Calculated properties

Q: What does ωB97M-V//ωB97X-D3(BJ) give for the gas-phase electron-impact dissociative ionization SnBr4 + e⁻ → Br⁺ + SnBr3 + 2e⁻ (remark: not checked against measurements)?
A: The thermochemical threshold energy at 0 K is 14.59 eV.

Q: What does PBE0-D3(BJ)//ωB97X-D3(BJ) give for the gas-phase ion-pair formation e⁻ + PCl2 → PCl⁺ + Cl⁻ + e⁻ (remark: not checked against measurements)?
A: The thermochemical threshold energy at 0 K is 9.12 eV.

Q: What does B2GP-PLYP-D3(BJ)//ωB97X-D3(BJ) give for the gas-phase dissociative electron attachment e⁻ + CuI2 → CuI⁻ + I (remark: not checked against measurements; the double hybrid and the other functionals disagree)?
A: The thermochemical threshold energy at 0 K is -0.66 eV.

Q: What does r²SCAN-D4//ωB97X-D3(BJ) give for the gas-phase dissociative ionization e⁻ + PhNO2 → C6H4NO2 (SMILES O=[N+]([O-])c1[c]cccc1) + H⁺ + 2 e⁻ (parent molecule: nitrobenzene)?
A: The thermochemical threshold energy at 0 K is 18.28 eV.

Q: What does B2GP-PLYP-D3(BJ)//ωB97X-D3(BJ) give for the gas-phase dissociative electron attachment e⁻ + IrMe(CO)2 → IrMe(CO)⁻ + CO (remark: not checked against measurements)?
A: The thermochemical threshold energy at 0 K is -0.08 eV.

Q: What does PBE0-D3(BJ)//ωB97X-D3(BJ) give for gas-phase negative ion formation via e⁻ + HfF2Cl → HfF2⁻ + Cl (remark: not checked against measurements)?
A: The thermochemical threshold energy at 0 K is 4.32 eV.

Q: What does CCSD(T)//ωB97X-D3(BJ) give for the gas-phase dissociative electron attachment e⁻ + Zn(allyl)Me → ZnMe + allyl⁻ (remark: not checked against measurements)?
A: The thermochemical threshold energy at 0 K is 2.13 eV.

Task: estimate the PBE0-D3(BJ)//ωB97X-D3(BJ) result for the gas-phase dissociative ionization e⁻ + SbHMe → SbH + CH3⁺ + 2 e⁻ (remark: not checked against measurements).
Answer: thermochemical threshold energy at 0 K 12.20 eV

Q: What does ωB97M-V//ωB97X-D3(BJ) give for the gas-phase ion-pair formation e⁻ + Ru(MeCp) → Ru⁺ + MeCp⁻ + e⁻ (remark: not checked against measurements; unsure, as CCSD(T) disagrees; an atom's spin-orbit lowering may be too small)?
A: The thermochemical threshold energy at 0 K is 8.53 eV.

Task: estimate the B2GP-PLYP-D3(BJ)//ωB97X-D3(BJ) result for the polar dissociation of an isolated NbF5(PH3) molecule to NbF5⁻ and PH3⁺ by electron impact (remark: not checked against measurements).
Answer: thermochemical threshold energy at 0 K 8.41 eV

Task: estimate the B2GP-PLYP-D3(BJ)//ωB97X-D3(BJ) result for the gas-phase electron-impact dissociative ionization RuO2I2 + e⁻ → I⁺ + RuO2I + 2e⁻ (remark: not checked against measurements; includes a large, rough spin-orbit shift).
Answer: thermochemical threshold energy at 0 K 12.15 eV

Q: What does r²SCAN-D4//ωB97X-D3(BJ) give for the gas-phase dissociative ionization e⁻ + SiH(NsBu2) → SiH⁺ + NsBu2 + 2 e⁻ (remark: not checked against measurements)?
A: The thermochemical threshold energy at 0 K is 11.94 eV.

Q: What does CCSD(T)//ωB97X-D3(BJ) give for the gas-phase electron-impact dissociative ionization Co(O)H + e⁻ → O⁺ + CoH + 2e⁻ (remark: not checked against measurements; some of this molecule's thresholds have a large triples correction; spin-contaminated)?
A: The thermochemical threshold energy at 0 K is 17.78 eV.

Task: estimate the ωB97M-V//ωB97X-D3(BJ) result for the gas-phase dissociative ionization e⁻ + EtCpH → EtCp⁺ + H + 2 e⁻ (parent molecule: 1-ethylcyclopentadiene) (remark: a ground state's spin is unsure).
Answer: thermochemical threshold energy at 0 K 11.32 eV

Task: estimate the r²SCAN-D4//ωB97X-D3(BJ) result for the gas-phase dissociative ionization e⁻ + Pd(allyl)(OH) → Pd(allyl)⁺ + OH + 2 e⁻ (remark: not checked against measurements).
Answer: thermochemical threshold energy at 0 K 9.94 eV

Q: What does PBE0-D3(BJ)//ωB97X-D3(BJ) give for the gas-phase dissociative electron attachment e⁻ + TaEtCl4 → TaCl4⁻ + C2H5 (remark: not checked against measurements; a ground state's spin is unsure)?
A: The thermochemical threshold energy at 0 K is 0.38 eV.

Q: What does PBE0-D3(BJ)//ωB97X-D3(BJ) give for the gas-phase dissociative electron attachment e⁻ + RuO3F → RuO2F⁻ + O (remark: not checked against measurements)?
A: The thermochemical threshold energy at 0 K is 0.20 eV.

Task: estimate the ωB97M-V//ωB97X-D3(BJ) result for the gas-phase electron-impact dissociative ionization TiCl4(NH3) + e⁻ → Cl⁺ + TiCl3(NH3) + 2e⁻ (remark: not checked against measurements).
Answer: thermochemical threshold energy at 0 K 15.97 eV

Q: What does ωB97M-V//ωB97X-D3(BJ) give for gas-phase negative ion formation via e⁻ + InH2 → InH⁻ + H (remark: not checked against measurements)?
A: The thermochemical threshold energy at 0 K is 1.19 eV.

Q: What does r²SCAN-D4//ωB97X-D3(BJ) give for the gas-phase dissociative electron attachment e⁻ + ZnF(OH) → ZnF⁻ + OH (remark: not checked against measurements)?
A: The thermochemical threshold energy at 0 K is 2.14 eV.

Q: What does PBE0-D3(BJ)//ωB97X-D3(BJ) give for the gas-phase dissociative electron attachment e⁻ + SiH(OEt) → Si(OEt) + H⁻ (remark: not checked against measurements)?
A: The thermochemical threshold energy at 0 K is 2.43 eV.

Q: What does B2GP-PLYP-D3(BJ)//ωB97X-D3(BJ) give for the gas-phase dissociative electron attachment e⁻ + ZnMeBr → ZnBr + CH3⁻ (remark: not checked against measurements)?
A: The thermochemical threshold energy at 0 K is 3.11 eV.

Task: estimate the ωB97M-V//ωB97X-D3(BJ) result for the gas-phase dissociative ionization e⁻ + Hhfac → hfac⁺ (rearranged) + H + 2 e⁻ (parent molecule: hexafluoroacetylacetone (enol), hfac: the neutral radical of the hexafluoroacetylacetonato ligand).
Answer: thermochemical threshold energy at 0 K 14.17 eV

Q: What does ωB97M-V//ωB97X-D3(BJ) give for the gas-phase electron–AsHBr2 collision process yielding the AsBr2⁺ fragment ion, a neutral H atom and 2 free electrons (remark: not checked against measurements)?
A: The thermochemical threshold energy at 0 K is 11.14 eV.

Q: What does r²SCAN-D4//ωB97X-D3(BJ) give for the gas-phase dissociative electron attachment e⁻ + Zn(OH)(dmap) → Zn(OH)⁻ + dmap (dmap: 1-dimethylamino-2-propoxo) (remark: not checked against measurements)?
A: The thermochemical threshold energy at 0 K is 2.42 eV.

Task: estimate the B2GP-PLYP-D3(BJ)//ωB97X-D3(BJ) result for the gas-phase dissociative electron attachment e⁻ + GaH3(thf) → GaH2(thf)⁻ (as loosely held pieces) + H (thf: tetrahydrofuran) (remark: not checked against measurements).
Answer: thermochemical threshold energy at 0 K 2.72 eV

Task: estimate the PBE0-D3(BJ)//ωB97X-D3(BJ) result for the gas-phase dissociative electron attachment e⁻ + SnCl2(NCMe) → SnCl(NCMe)⁻ (as loosely held pieces) + Cl (NCMe: acetonitrile) (remark: not checked against measurements).
Answer: thermochemical threshold energy at 0 K 2.65 eV

Q: What does ωB97M-V//ωB97X-D3(BJ) give for the gas-phase dissociative electron attachment e⁻ + Mo(C4H6)(CO)2 → Mo(C4H6)(CO)⁻ + CO (ligand: butadiene) (remark: not checked against measurements; a ground state's spin is unsure)?
A: The thermochemical threshold energy at 0 K is 1.02 eV.

Task: estimate the r²SCAN-D4//ωB97X-D3(BJ) result for the gas-phase electron–PtOCl2 collision process yielding the PtCl2⁺ fragment ion, a neutral O atom and 2 free electrons (remark: not checked against measurements; a ground state's spin is unsure).
Answer: thermochemical threshold energy at 0 K 13.38 eV

Task: estimate the B2GP-PLYP-D3(BJ)//ωB97X-D3(BJ) result for the gas-phase dissociative ionization e⁻ + GaMeBr2 → GaBr2⁺ + CH3 + 2 e⁻ (remark: not checked against measurements).
Answer: thermochemical threshold energy at 0 K 10.83 eV

Task: estimate the CCSD(T)//ωB97X-D3(BJ) result for the gas-phase dissociative ionization e⁻ + C2F3 → CF2C⁺ + F + 2 e⁻ (parent molecule: trifluorovinyl radical) (remark: not checked against measurements).
Answer: thermochemical threshold energy at 0 K 15.21 eV

Q: What does r²SCAN-D4//ωB97X-D3(BJ) give for the gas-phase ion-pair formation e⁻ + ReO3(OMe) → ReO3⁻ + OCH3⁺ (rearranged) + e⁻ (remark: not checked against measurements)?
A: The thermochemical threshold energy at 0 K is 8.44 eV.